DD-PBE0 on HSE06 geometries gives an indium–iron defect pair (In_{Ga}–Fe_{Ga}) in beta-gallium(III) oxide (charge 0, spin 5/2, on the Ga site with 6 O at a mean 2.00 Å and the Ga site with 6 O at a mean 2.00 Å, about C1 symmetry) a N↑ − N↓ summed over all Fe atoms of 4.32 electrons, a N↑ − N↓ summed over all Ga atoms of 0.03 electrons, a N↑ − N↓ summed over all In atoms of 0.00 electrons and a N↑ − N↓ summed over all O atoms of 0.65 electrons.